## Nb-Pt compound Nb2Pt3 in Fmmm
DFT (r2SCAN) results
volume: 16.0 Å³/atom

## Au-Zn-Cu compound Au3Zn7Cu in Cm
DFT-PBEsol results
volume: 14.4 Å³/atom

## InAlPSb in R3m
DFT (r2SCAN) results
volume: 27.3 Å³/atom

## Ta-Mo compound Ta5Mo in C2/m
DFT (r2SCAN) results
volume: 17.6 Å³/atom